DFT results

formula; space group; method; result
CsRbCa₂Bi₂; P4mm, tetragonal; r²SCAN+rVV10; "energy above the ground-state hull 3 meV atom⁻¹; cohesive energy (E_coh) 2.76 eV per atom; ρ_calc 4.58 g/cc; formation energy per atom including spin-orbit coupling -0.882 eV per atom"
CaIrPt; Imma, orthorhombic; r²SCAN; DOS at EF 0.50 per eV per atom
SrPtO3; Cmcm; r²SCAN; effective mass of electrons 1.50 mₑ
NbMn₄Fe; F4̄3m, cubic; r²SCAN; bulk modulus 131 GPa
Fe₅(PO₄)₂(P₂O₇)₂; P2₁, monoclinic; r²SCAN+U; E_f -2.2 eV per atom
AcPtAl₂Ge; I4mm, tetragonal; r²SCAN; "Im ε_inter at ħω = 3 eV 15; Im ε_inter at ħω = 5 eV 9.2"
LaCoPdAs2; P4/nmm; r²SCAN; "unscreened plasma energy of the conduction electrons 3.96 eV; minimum principal-axis bare plasma energy ħω_p,min 2.83 eV; lowest plasmon energy ħω_pl 15.86 eV; solar absorptivity of the opaque material 50 %; daylight transmittance of a 10 nm film 38 %; width of the photon-energy range with hyperbolic dispersion 0.00 eV"
Li₇Mn₅O₁₂; P1̄, triclinic; r²SCAN+U shifted to the HSE06 gap; "zero-frequency electronic refractive index 2.14; high-frequency dielectric constant 4.60; n(589 nm) 2.24; Δn(λ → ∞) 0.226; optical birefringence at 589 nm 0.250; constringence 15"
Li₂RhAl; F4̄3m, cubic; r²SCAN; "real permittivity ε′ at 633 nm -12; imaginary part of the dielectric constant at a wavelength of 633 nm 15"
AgSn₂GeSe₄; P2/m, monoclinic; r²SCAN; mean imaginary dielectric constant ε₂ due to interband transitions at wavelengths of 800 to 2500 nm 17
Ti₄CoZn; P4/mmm, tetragonal; r²SCAN; "wavelength of the reflectance dip 390 nm; R at the reflectance dip 47 %"
C5H6ClCrNO3; Cc; HSE06; calculated bandgap energy 4.2 eV
Ca₂Pt₃Ge₂; C2/m, monoclinic; r²SCAN; stiffness coefficient c46 0.1 GPa
Ca₂Ni₃ZnAs₄; P4̄m2, tetragonal; r²SCAN; "unscreened plasma energy of the conduction electrons 3.66 eV; minimum principal-axis bare plasma energy ħω_p,min 2.56 eV; lowest plasmon energy ħω_pl 16.59 eV; negative of the ratio of the real to the imaginary part of the permittivity at 633 nm 0.01; solar absorptivity of the opaque material 48 %; daylight transmittance of a 10 nm film 50 %"
Rb₁₄Ba₂O₉; P3̄, trigonal; r²SCAN+rVV10; "average net Bader charge per Rb atom 0.76 e; average net Bader charge per Ba atom 1.37 e; average net Bader charge per O atom -1.49 e"
TlBaNpS4; I4mm; r²SCAN+rVV10; maximum spin moment within an atomic sphere 2.23 Bohr magnetons
Cu4P3Se4; P-1; r²SCAN; "energy above the ground-state hull 7 meV atom⁻¹; cohesive energy (E_coh) 3.45 eV per atom; ρ_calc 4.98 g/cc"
Cu6Au2Al; C2/m; r²SCAN; ρλ product along the least favorable axis 11.7 ×10⁻¹⁶ Ω m²
Y₃CoAl₃; C2/m, monoclinic; r²SCAN; "Co–Al nearest-neighbor distance 2.43 angstrom; smallest aluminum–aluminum separation d_min 2.71 angstrom; Y–Co nearest-neighbor distance 2.86 angstrom; Y–Al nearest-neighbor distance 3.06 angstrom"
AgSc(SeO₄)₂; C2/m, monoclinic; r²SCAN; "stiffness coefficient c44 23.7 GPa; stiffness coefficient c55 17.7 GPa; stiffness coefficient c66 25.9 GPa; stiffness coefficient c15 18.5 GPa; stiffness coefficient c25 18.5 GPa; stiffness coefficient c35 13.9 GPa"
CaPd₂Zn₂; I4/mmm, tetragonal; r²SCAN; "CIELAB lightness 85; a* value 0.00; b* coordinate in CIELAB colour space 10; CIELAB chroma C* 10"
TeSeO4; Cc; r²SCAN; "average QTAIM atomic volume of Te 16.4 Å3; average QTAIM atomic volume of Se 16.1 Å3; average QTAIM atomic volume of O 15.5 Å3"
WFe₁₄Si; Cmmm, orthorhombic; r²SCAN; "ρλ product along the least favorable axis 22.0 ×10⁻¹⁶ Ω m²; transport spin polarization Pt 34 %"
Nb₃Ru₄Al; P4/mmm, tetragonal; r²SCAN; "unscreened plasma energy of the conduction electrons 4.16 eV; minimum principal-axis bare plasma energy ħω_p,min 2.31 eV; lowest plasmon energy ħω_pl 15.18 eV; solar absorptivity of the opaque material 42 %; daylight transmittance of a 10 nm film 14 %; width of the photon-energy range with hyperbolic dispersion 0.00 eV"